Crystal & Space group & Case & Theory & Result \\
\hline
AlCrP2O2N4 & P21/m & temperature: 300, grain: 20 & r2SCAN & 4-phonon to total scattering rate ratio for heat-carrying modes (phonon BTE, r2SCAN, 300 K) 3.8 %; thermal-conductivity-weighted median phonon mean free path at 300 K from r2SCAN BTE calculations 155.9 nm \\
GaO & Imm2 & - & HSE06 & theoretical min. direct gap 2.84 eV \\